{"compound": "Sr₂FeHfO₆", "space_group": "C2/m", "method": "r2SCAN+U", "Sr 4d partial density of states at the Fermi level per eV per Sr atom": 0.001, "Fe 3d partial density of states at the Fermi level per eV per Fe atom": 0.079, "Hf 5d partial density of states at the Fermi level per eV per Hf atom": 0.011, "O 2p partial density of states at the Fermi level per eV per O atom": 0.041}
{"compound": "Fe₂IrAl", "space_group": "F4̄3m", "method": "r2SCAN + SOC", "orbital moment μL of Ir for spins parallel to the a axis [μ_B]": 0.046, "orbital moment μL of Al for spins parallel to the a axis [μ_B]": 0.005}
{"compound": "YAgTe₂", "space_group": "P2₁/c", "method": "r2SCAN+rVV10", "calculated Eg^dir (with SOC) [eV]": 0.55}
{"compound": "TcH₆F₁₂", "space_group": "R3̄", "method": "r2SCAN+rVV10", "net magnetization [T]": 0.058}
{"compound": "Pt₂Cu₃Zn", "space_group": "Cmmm", "method": "r2SCAN", "color coordinate L*": 82, "colour parameter a*": 0.00, "b*": 4, "CIELAB chroma C*": 4}
{"compound": "Ca₄Rh₇Sn₆", "space_group": "Im3̄m", "method": "r2SCAN", "plasma frequency [eV]": 2.87, "√⟨v_F²⟩ [×10⁵ m/s]": 4.26, "ρ0 × λ [×10⁻¹⁶ Ω m²]": 26.6}
{"compound": "Mn₃CrSn₂(PO₄)₆", "space_group": "P1", "method": "r2SCAN+U", "shear elastic modulus [GPa]": 38.9, "Young's modulus (Y) [GPa]": 107, "Poisson's ratio ν": 0.37, "density [g/cm³]": 3.83, "incompressibility K [GPa]": 137, "universal anisotropy index (5G_V/GR + KV/KR − 6)": 0.90}
{"compound": "Eu6NbO12", "space_group": "R-3", "method": "r2SCAN", "volume per atom [A^3/atom]": 14.2}
{"compound": "Rb5SiAs3", "space_group": "Pnma", "method": "r2SCAN+rVV10", "pressure coefficient of the band gap dE_g/dP [meV/GPa]": 20.5, "calculated derivative of the band gap with respect to ln V [eV]": -0.39, "calculated rate of change of the minimum vertical gap with the natural logarithm of volume [eV]": -2.76, "incompressibility K [GPa]": 19.1}
{"compound": "LaPt2In2", "space_group": "I4/mmm", "method": "r2SCAN", "shear elastic modulus [GPa]": 17.5, "Young's modulus (Y) [GPa]": 50.0, "Poisson's ratio ν": 0.42, "density [g/cm³]": 11.1, "incompressibility K [GPa]": 109, "universal anisotropy index (5G_V/GR + KV/KR − 6)": 0.50}
{"compound": "Cu₂AgAu₄", "space_group": "Pbam", "method": "r2SCAN", "interband ε2 at 3 eV": 8.7, "interband ε2 at 5 eV": 4.2}
{"compound": "La4Ni3O10", "space_group": "Cmce", "method": "r2SCAN+U", "magnetic moment per atom [μB per atom]": 0.24}